r2SCAN+U predicts that Mn2SnF12 (manganese tin fluoride) [R-3] has a mass per unit volume of 3.84 g/cm^3 and a decomposition energy (negative if stable) of 20 meV/atom.
r2SCAN+D3 predicts that Ba2HfS4 (barium hafnium sulfide) [I4/mmm] has a mass per unit volume of 5.06 g/cm^3 and a decomposition energy (negative if stable) of -10 meV/atom.
r²SCAN gives La2C3N6 [C2/m] a mass per unit volume of 3.39 g/cm^3 and a cohesive energy of 6.28 eV atom⁻¹.
r2SCAN+rVV10 gives beta-sodium ferrite a mass per unit volume of 3.47 g/cm^3 and a cohesive energy of 4.75 eV atom⁻¹. In experiments on it, the density is 3.36 g/cm³ (β, orthorhombic, calculated from X-ray cell).
r²SCAN gives Nb4OsN3H2 [P-6m2] (without spin polarization) a mass per unit volume of 9.75 g/cm^3, a cohesive energy of 6.00 eV atom⁻¹ and a total DOS at the Fermi energy of 0.37 per eV per atom.
PBE+U gives Na2CuFeO4 (sodium copper iron oxide) [C2/m] a mass per unit volume of 4.40 g/cm^3.
PBE predicts that V7Ga [Pm-3] has a mass per unit volume of 6.50 g/cm^3, a decomposition energy (negative if stable) of -17 meV/atom, a cohesive energy of 5.14 eV atom⁻¹ and a total DOS at the Fermi energy of 1.03 per eV per atom.
r²SCAN gives NbTaCN [R3m] (without spin polarization) a mass per unit volume of 11.20 g/cm^3, a cohesive energy of 7.52 eV atom⁻¹ and a total DOS at the Fermi energy of 0.41 per eV per atom.